DFT results

- Pd8AlSn2 [Immm]: r2SCAN nearest neighbours (Pd–Sn) 2.65 Å, nearest neighbours (Pd–Al) 2.67 Å